Simulation summary

At the TM level, a two-dimensional structure of InSbSe3 (remark: doubtful) shows an electron affinity of 4.53 eV.
At the HSEsol level, the (010) surface of Sc2AlNbO7 in Cm (4.4 Å film) shows an electron affinity of 1.51 eV.
At the HISS level, the (11-20) surface of Ba4SSe3 in R-3m (6.9 Å film) shows an electron affinity of 2.04 eV.
At the r²SCAN+D3(BJ) level, K2NiF4-type calcium orthosilicate(100) surface (8.9 Å thick) shows an electron affinity of 1.20 eV.